Calculated properties

[HSE06] β-gallia, substitutional Ca impurity at the Ga site paired with a substitutional Li impurity at the Ga site (Ca_{Ga}–Li_{Ga}), charge 0, spin 1/2, on the Ga site with 4 O at a mean 1.84 Å and the Ga site with 6 O at a mean 2.00 Å, about C1 symmetry, nucleus: O with 3 Ga at 1.84 to 1.94 Å, 2.57 Å from the atom with the most spin: isotropic ¹⁷O hyperfine coupling a = -3.53 MHz, axial ¹⁷O hyperfine coupling b (A∥ = a + 2b) = -2.41 MHz, quadrupole coupling eQVzz/h of ¹⁷O = 7.04 MHz, field-gradient asymmetry η = 0.16, net spin on the atom (in its Voronoi cell) = 0.012 electrons, net s spin on the atom (in its PAW sphere) = 0.001 electrons
[HSE06] HZO (HfZrO4) [Pc], substitutional Sc impurity at the Hf site paired with a substitutional Ta impurity at the Hf site (Sc_{Hf}–Ta_{Hf}), polar orthorhombic phase, Hf and Zr in alternate (001) planes, charge +1, spin 1/2, about C1 symmetry, nucleus: O with 1 Hf at 2.02 Å, 1 Zr at 2.13 Å and 1 Sc at 2.15 Å, 2.68 Å from the atom with the most spin: isotropic ¹⁷O hyperfine coupling a = -7.58 MHz, axial ¹⁷O hyperfine coupling b (A∥ = a + 2b) = -8.55 MHz, quadrupole coupling eQVzz/h of ¹⁷O = -0.86 MHz, field-gradient asymmetry η = 0.85, net spin on the atom (in its Voronoi cell) = 0.048 electrons, net s spin on the atom (in its PAW sphere) = 0.001 electrons
[r2SCAN on HSE06 geometries] hexagonal lanthanum(III) oxide [P-3m1], substitutional Hf impurity at the La site paired with a substitutional Hf impurity at the La site (Hf_{La}–Hf_{La}), charge -1, spin 1/2, about C1 symmetry, nucleus: O with 4 La at 2.32 to 2.39 Å, 4.5 Å from the atom with the most spin (remark: this charge is never the stable one; the cell is far too small for this state; in a test radical the isotropic part was over 25% off the all-electron value): isotropic ¹⁷O hyperfine coupling a = -4.02 MHz, axial ¹⁷O hyperfine coupling b (A∥ = a + 2b) = -3.68 MHz
[PBEsol on HSE06 geometries] zircon (ZrSiO4), substitutional La impurity at the Zr site (La_{Zr}), charge 0, spin 1/2, about C1 symmetry, nucleus: O with 1 Si at 1.59 Å, 1 Zr at 2.13 Å and 1 La at 2.46 Å, 2.43 Å from the atom with the most spin (remark: the defect's images may have set the spin's place): isotropic ¹⁷O hyperfine coupling a = -2.75 MHz, axial ¹⁷O hyperfine coupling b (A∥ = a + 2b) = -17.4 MHz, quadrupole coupling eQVzz/h of ¹⁷O = 3.39 MHz, net spin on the atom (in its Voronoi cell) = 0.105 electrons
[r2SCAN on HSE06 geometries] hexagonal germanium oxide, substitutional F impurity at the O site paired with an interstitial H atom (F_{O}–H_{i}), charge +1, spin 1/2, about C1 symmetry, nucleus: O with 2 Ge at 1.75 to 1.76 Å, 1.76 Å from the atom with the most spin (remark: this charge is never the stable one; in a test radical the isotropic part was over 25% off the all-electron value): isotropic ¹⁷O hyperfine coupling a = -45.3 MHz, axial ¹⁷O hyperfine coupling b (A∥ = a + 2b) = -20.0 MHz
[DD-PBE0 on HSE06 geometries] HfO2 [Pca21], C on O's site next to Zr on Hf's site, charge -1, spin 1/2, on the O site with 4 Hf at a mean 2.18 Å, about C1 symmetry, nucleus: O with 3 Hf at 2.08 to 2.12 Å, 4.26 Å from the atom with the most spin (remark: this charge is never the stable one; the electron may be partly the host's own): isotropic ¹⁷O hyperfine coupling a = -9.80 MHz, axial ¹⁷O hyperfine coupling b (A∥ = a + 2b) = -2.84 MHz, quadrupole coupling eQVzz/h of ¹⁷O = 1.81 MHz, net spin on the atom (in its Voronoi cell) = 0.016 electrons
[DD-PBE0 on HSE06 geometries] antiferrodistortive strontium titanium oxide, substitutional Tc impurity at the Ti site (Tc_{Ti}), charge +1, spin 1, about C1 symmetry, nucleus: O with 1 Tc at 1.97 Å, 1 Ti at 1.99 Å and 2 Sr at 2.69 to 2.70 Å, 1.97 Å from the atom with the most spin (remark: some of the distortion may be the host's own): isotropic ¹⁷O hyperfine coupling a = -1.12 MHz, axial ¹⁷O hyperfine coupling b (A∥ = a + 2b) = 4.35 MHz, quadrupole coupling eQVzz/h of ¹⁷O = -3.45 MHz, net spin on the atom (in its Voronoi cell) = 0.111 electrons
[PBEsol on HSE06 geometries] carbon (C) [Fd-3m], O substitutional paired with a Sn substitutional (O_{C}–Sn_{C}), charge +1, spin 1/2, about Cs symmetry, nucleus: O with 2 C at 1.45 Å and 1 Sn at 1.88 Å, part of the defect, 2.09 Å from the atom with the most spin: isotropic ¹⁷O hyperfine coupling a = -245 MHz, axial ¹⁷O hyperfine coupling b (A∥ = a + 2b) = -10.2 MHz, quadrupole coupling eQVzz/h of ¹⁷O = -10.0 MHz, net spin on the atom (in its Voronoi cell) = 0.087 electrons